Simulation summary

Na2Ni3O5 (P-1), (001) surface plane; r2SCAN+U+rVV10 (remark: may be polar); surface energy 0.95 J/m2
Y7NbV8O32 (I-4); r2SCAN; density 4.90 g/cm³; energy above competing phases 55 meV/atom; cohesive energy 6.59 eV/atom
La6Rh3Au (Amm2); r2SCAN; formation energy -0.65 eV/atom
K3NaSe2 (Ibam); r2SCAN+rVV10; magnetic moment 0.00 μB/atom
ErCoSi2 (Cmcm); r2SCAN; formation energy -0.76 eV/atom
MnFe (Pmma); r2SCAN; volume 13.4 Å³/atom
Cd2AuGaSe4 (I-42m); r2SCAN+rVV10; volume 26.2 Å³/atom
Gd3AlTa12O36 (Cm); HSE06; calculated band gap 5.00 eV
MgZr3C2 (P6_3/mmc), (0001) surface plane; RPBE; adsorption energy of N by RPBE -2.38 eV
Li3InBi2 (P-3m1); r2SCAN+rVV10; density 7.07 g/cm³; energy above competing phases 43 meV/atom; cohesive energy 2.48 eV/atom; states at Fermi level 0.32 per eV per atom
PbSnTe2 (R-3m), start: r²SCAN; G₀W₀@r2SCAN; least direct gap by G0W0 from r2SCAN 0.69 eV; excess of the least direct gap over the band gap by G0W0 from r2SCAN 0.00 eV
HfGe (Pnma); r2SCAN; bulk modulus 137 GPa
Ca5Co3Si4O16 (P-1); r2SCAN; magnetic moment 0.00 μB/atom
In7IrAs8S32 (I-4); r2SCAN+rVV10 (remark: the magnetic order is undecided); magnetic moment 0.04 μB/atom
chalcopyrite LiGaTe2 (I-42d), (101) surface plane; r2SCAN; surface energy 0.36 J/m2
Y4MgPd (F-43m), (311) surface; r2SCAN; surface energy 1.10 J/m2
CrPt5 (Cmmm); r2SCAN; largest atomic moment 2.99 μB; magnetisation 0.00 T; size of the spin polarisation at Fermi level 0.00 %; lead of parallel spins over the best other order -25 meV per magnetic atom
CuGa2SbTe2 (I-4m2); HSE06; calculated least direct gap 0.59 eV; calculated band gap with spin-orbit coupling 0.35 eV
Ba3In2O5Cl2 (I4/mmm), (100) surface, atoms: as cut, against: CdTe; band alignment in G0W0 (on r2SCAN's bands); ionisation energy by G0W0 5.40 eV; electron affinity by G0W0 1.89 eV; barrier for electrons from CdTe by G0W0 2.60 eV; barrier for holes from CdTe by G0W0 -0.89 eV; limiting barrier from CdTe by G0W0 -0.89 eV
Zr2Be17 (R-3m); r2SCAN+rVV10; magnetic moment 0.00 μB/atom
BaInSn (P6_3/mmc), (10-14) surface plane; r2SCAN (remark: on (10−14), C next to In, O to Ba and In); barrier to splitting adsorbed CO2 in r2SCAN 1.04 eV; transition-state energy for splitting CO2 in r2SCAN -0.05 eV
LiLuCl4 (P2/c), (010) surface plane; r2SCAN; surface energy 0.15 J/m2
NaCl-type BaS; r2SCAN; density 4.24 g/cm³; energy above competing phases -330 meV/atom; cohesive energy 4.91 eV/atom [measured: density = 4.25 g/cm³ (given as specific gravity), cohesive energy = 214.6 kcal/mol (rock salt)]
In(TeO3)F (P2_1/c); HSE06+D3; magnetic moment 0.00 μB/atom